First-principles data

Formula  Space group  Functional  Result
C7H8AgN5O3  No. 2  r²SCAN+rVV10 shifted to the HSE06 gap  refractive index n (λ → ∞) 1.81; ε<sub>∞</sub> 3.29; RI at 589 nm 1.86; long-wavelength birefringence 0.333; 589 nm birefringence 0.368; Abbe number 25
PtGeS3  C2/m  r²SCAN+rVV10 shifted to the HSE06 gap  refractive index n (λ → ∞) 2.70; ε<sub>∞</sub> 7.30; RI at 589 nm 2.94; long-wavelength birefringence 0.343; 589 nm birefringence 0.294; lowest photon energy with direct absorption coefficient α<sub>dir</sub> ≥ 1 μm⁻¹ 2.49 eV
La<sub>3</sub>SiN<sub>4</sub>F  Pnma  r²SCAN shifted to the HSE06 gap  refractive index n (λ → ∞) 2.45; ε<sub>∞</sub> 5.99; RI at 589 nm 2.56; long-wavelength birefringence 0.079; 589 nm birefringence 0.089; Abbe number 16
C13H6F5NO2  P-1  r²SCAN+rVV10 shifted to the HSE06 gap  refractive index n (λ → ∞) 1.82; ε<sub>∞</sub> 3.31; RI at 589 nm 1.90; long-wavelength birefringence 0.600; 589 nm birefringence 0.726; Abbe number 12
C<sub>7</sub>H<sub>5</sub>I<sub>2</sub>O<sub>2</sub>Re  C2/m  r²SCAN+rVV10 shifted to the HSE06 gap  refractive index n (λ → ∞) 2.02; ε<sub>∞</sub> 4.09; RI at 589 nm 2.11; long-wavelength birefringence 0.142; 589 nm birefringence 0.198; Abbe number 14
Fr<sub>2</sub>AgBiF<sub>6</sub>  Fm-3m  r²SCAN shifted to the HSE06 gap  refractive index n (λ → ∞) 1.69; ε<sub>∞</sub> 2.85; RI at 589 nm 1.71; Abbe number 37; lowest photon energy with direct absorption coefficient α<sub>dir</sub> ≥ 1 μm⁻¹ 5.22 eV; calculated absorption onset relative to the band gap 0.85 eV
Ba2PaP3  C2/m  r²SCAN+rVV10 shifted to the HSE06 gap  refractive index n (λ → ∞) 3.24; ε<sub>∞</sub> 10.5; RI at 589 nm 3.74; long-wavelength birefringence 0.123; 589 nm birefringence 0.397; lowest photon energy with direct absorption coefficient α<sub>dir</sub> ≥ 1 μm⁻¹ 1.33 eV
Ag<sub>2</sub>TeF<sub>6</sub>  P4<sub>2</sub>/mnm  r²SCAN shifted to the HSE06 gap  refractive index n (λ → ∞) 1.74; ε<sub>∞</sub> 3.01; RI at 589 nm 1.78; long-wavelength birefringence 0.028; 589 nm birefringence 0.027; Abbe number 20
Ba<sub>2</sub>MgNpO<sub>6</sub>  Fm-3m  r²SCAN shifted to the HSE06 gap  refractive index n (λ → ∞) 2.01; ε<sub>∞</sub> 4.03; RI at 589 nm 2.05; Abbe number 33; lowest photon energy with direct absorption coefficient α<sub>dir</sub> ≥ 1 μm⁻¹ 4.75 eV; calculated absorption onset relative to the band gap 0.64 eV
Mg8Sn3Si  Pm-3m  r²SCAN shifted to the HSE06 gap  refractive index n (λ → ∞) 3.88; ε<sub>∞</sub> 15.0; RI at 589 nm 5.54; lowest photon energy with direct absorption coefficient α<sub>dir</sub> ≥ 1 μm⁻¹ 1.78 eV; calculated absorption onset relative to the band gap 1.43 eV; lowest photon energy with direct absorption coefficient α<sub>dir</sub> ≥ 10 μm⁻¹ 2.25 eV
Li<sub>8</sub>TcO<sub>6</sub>  R-3  r²SCAN shifted to the HSE06 gap  refractive index n (λ → ∞) 1.86; ε<sub>∞</sub> 3.45; RI at 589 nm 1.90; long-wavelength birefringence 0.034; 589 nm birefringence 0.040; Abbe number 30
KCrZrS<sub>4</sub>  Pm  r²SCAN shifted to the HSE06 gap  refractive index n (λ → ∞) 2.51; ε<sub>∞</sub> 6.30; RI at 589 nm 3.00; long-wavelength birefringence 0.400; 589 nm birefringence 1.006; lowest photon energy with direct absorption coefficient α<sub>dir</sub> ≥ 1 μm⁻¹ 2.15 eV
Ca2HgSn  Fm-3m  r²SCAN shifted to the HSE06 gap  refractive index n (λ → ∞) 8.76; ε<sub>∞</sub> 76.7; RI at 589 nm 1.88; lowest photon energy with direct absorption coefficient α<sub>dir</sub> ≥ 1 μm⁻¹ 0.25 eV; calculated absorption onset relative to the band gap 0.00 eV; lowest photon energy with direct absorption coefficient α<sub>dir</sub> ≥ 10 μm⁻¹ 0.46 eV
Rb<sub>3</sub>YPu<sub>2</sub>S<sub>6</sub>  C2/m  r²SCAN+rVV10 shifted to the HSE06 gap  refractive index n (λ → ∞) 2.12; ε<sub>∞</sub> 4.47; RI at 589 nm 2.21; long-wavelength birefringence 0.164; 589 nm birefringence 0.226; lowest photon energy with direct absorption coefficient α<sub>dir</sub> ≥ 1 μm⁻¹ 2.69 eV
Ca<sub>2</sub>TiO<sub>4</sub>  I4/mmm  r²SCAN shifted to the HSE06 gap  refractive index n (λ → ∞) 2.06; ε<sub>∞</sub> 4.25; RI at 589 nm 2.12; long-wavelength birefringence 0.042; 589 nm birefringence 0.045; Abbe number 24
Ag(NH<sub>3</sub>)<sub>2</sub>F·2NH<sub>3</sub>  Pnna  r²SCAN+rVV10 shifted to the HSE06 gap  refractive index n (λ → ∞) 1.61; ε<sub>∞</sub> 2.58; RI at 589 nm 1.63; long-wavelength birefringence 0.058; 589 nm birefringence 0.073; Abbe number 37